## Sc6Zn2CS in No. 12
DFT (r2SCAN) results
average distance between C and its 6 nearest neighbours: 2.299 Å
average distance between S and its 6 nearest neighbours: 2.519 Å